Simulation summary

1. cleavage of the Si–O bond by aqueous H2PO4⁻ in the SiF3-OSi(OH)3 cluster model of SiO2, 3 extra explicit H2O, [etchant] = 1 M, associative pathway: ωB97M-V/SMD//B3LYP-D4 (remark: this method missed its lab check; no saddle was found, so a constrained structure stands in for it) ΔE_elec of TS1 (Si-O formation) vs. separated reactants -62.8 kJ mol⁻¹
2. the aqueous cleavage of the Ge-Si bond of GeHF2-SiH3 (a cluster model of SiGe) by HF2⁻, 3 further explicit waters, etchant at 1 mol/L, associative path: ωB97M-V/SMD//B3LYP-D4 (remark: this method missed its lab check; no saddle was found, so a constrained structure stands in for it) electronic energy of the first saddle point (Ge–F bond making with H transfer) relative to the separated-reactant asymptote -28.3 kJ mol⁻¹
3. the aqueous cleavage of the Ge-H bond of GeH(GeH3)2-H (a cluster model of germanium) by OH⁻, 6 further explicit waters, etchant at 1 mol/L, direct path with no adduct: ωB97M-V/SMD//B3LYP-D4 (remark: this method missed its lab check; no saddle was found, so a constrained structure stands in for it) electronic energy of the first transition state relative to the separated reactants (Ge-O forms and Ge-H breaks) 70.3 kJ/mol
4. the aqueous cleavage of the Si-N bond of SiF3-NHSiH3 (a cluster model of silicon nitride) by NH2OH (by its O), 3 further explicit waters, etchant at 1 mol/L, associative path: ωB97M-V/SMD//B3LYP-D4 (remark: this method missed its lab check; no saddle was found, so a constrained structure stands in for it) ΔE_elec of TS1 (Si-O formation) vs. separated reactants -29.5 kJ mol⁻¹
5. aqueous-phase B–O bond scission by H2O, assisted by H3PO4, in the BF2–OSi(OH)3 cluster model of borosilicate glass, 3 extra explicit H2O, [etchant] = 1 M, associative pathway: ωB97M-V/SMD//B3LYP-D4 (remark: this method missed its lab check; no saddle was found, so a constrained structure stands in for it) ΔE_elec of TS1 (B-O formation) vs. separated reactants -51.5 kJ mol⁻¹
6. aqueous-phase Ge–H bond breaking by F⁻ attack on a Ge(GeH3)F2–H cluster representing germanium, 3 extra explicit H2O, [etchant] = 1 M, associative pathway: ωB97M-V/SMD//B3LYP-D4 (remark: this method missed its lab check; no saddle was found, so a constrained structure stands in for it) ΔE_elec of TS1 (Ge-F formation) vs. separated reactants -27.7 kJ mol⁻¹
7. cleavage of the Si-N bond in SiF3-N(SiH3)2 (Si3N4 cluster model) by aqueous F⁻ in the presence of NH4⁺, associative route in 1 M pre-associated etchant with 3 extra explicit solvent waters: ωB97M-V/SMD//B3LYP-D4 (remark: this method missed its lab check; no saddle was found, so a constrained structure stands in for it) ΔE_elec of TS1 (Si-F formation) vs. separated reactants -30.4 kJ mol⁻¹
8. aqueous cleavage of the Sn-O bond of Sn(CH3)(OH)2-OSn(OH)2CH3 (a cluster model of a tin-oxo resist) by H2PO4⁻, plus 3 explicit H2O, etchant conc. 1 M, route beginning with attachment of the incoming group to the metal: ωB97M-V/SMD//B3LYP-D4 (remark: this method missed its lab check; the vibrations don't confirm a saddle; includes the metal's uptake of water; the metal may hold too few waters; forms with a further bridge, which can be much lower, were left out) ΔE_elec of TS1 (Sn-O formation) vs. separated reactants -76.0 kJ mol⁻¹
9. the aqueous cleavage of the Ge-O bond of GeH3-OH by HF2⁻, 3 further explicit waters, etchant at 1 mol/L, associative path: ωB97M-V/SMD//B3LYP-D4 (remark: this method missed its lab check; no saddle was found, so a constrained structure stands in for it) electronic energy of the first saddle point (Ge–F bond making with H transfer) relative to the separated-reactant asymptote 10.6 kJ mol⁻¹, second-step (Ge–O bond scission) transition-state electronic energy relative to the reactants at infinite separation -23.0 kJ mol⁻¹
10. the aqueous oxidation of the Ge-Si bond of Ge(SiH3)2(OH)-SiH3 (a cluster model of SiGe) by peracetic acid, 3 further explicit waters, etchant at 1 mol/L, multistep oxidation: ωB97M-V/SMD//B3LYP-D4 (remark: this method missed its lab check; the vibrations don't confirm a saddle) ΔE_elec of TS1 (Si-O formation) vs. separated reactants 9.3 kJ mol⁻¹
11. the aqueous cleavage of the Ge-Si bond of Ge(SiH3)2(OH)-SiH3 (a cluster model of SiGe) by F⁻, 3 further explicit waters, etchant at 1 mol/L, associative path: ωB97M-V/SMD//B3LYP-D4 (remark: this method missed its lab check; no saddle was found, so a constrained structure stands in for it) ΔE_elec of TS1 (Ge-F formation) vs. separated reactants -9.6 kJ mol⁻¹
12. HF-aided reaction of liquid water with Si(SiH3)3-F (a cluster model of silicon after a halogen etch) that breaks the Si-F bond, 3 extra explicit H2O, [etchant] = 1 M, associative pathway: ωB97M-V/SMD//B3LYP-D4 (remark: this method missed its lab check; no saddle was found, so a constrained structure stands in for it) ΔE_elec of TS1 (Si-O formation) vs. separated reactants 10.5 kJ mol⁻¹